First-principles data

formula; symmetry; case; method; result; observed
Sn2S3Se; -; sheet, +1.5% uniaxial strain along a shortest lattice vector; DFT-LDA; CBM depth below vacuum 5.5 eV; -
trigonal ordered Mg₀.₅Zn₀.₅Te; #156; -; DFT (PBEsol); lowest optical phonon frequency at Γ (imaginary shown as negative) 36.62 1/cm; -
tetragonal KCoO₂; #82; (001) in-plane biaxial strain of -0.75%; DFT (PBE); "a 5.721 Å; unit-cell parameter c 7.383 Å; theoretical density 3.574 g cm⁻³; average nearest-neighbor distance 2.068 Å; d_min(K–first shell) 2.755 Å; maximum distance from K to its first-shell neighbors 2.755 Å"; unstrained KCoO2 (tetragonal, P4/nmm): density 3.65 g/cm³ (powder, directly measured, not X-ray density)
cubic strontium titanate; -; -; HSEsol; calculated electronic band gap 3.2 eV; band gap 3.2 eV (bulk)